Within GGA-PBEsol, a Zn$_\text{Ga}$ center (4-fold site) in YAu$_{2}$Ga$_{2}$ in Cmme (1 in 12) is found to have a ΔE$_{sub}$ of 0.2 eV.
Ru$_{5}$Rh in Cm was studied in HSE06 hybrid DFT, where its near-Fermi-level density of states (DOS, window half-width ≈ 0.2 eV) equals 0.691 states/eV per atom.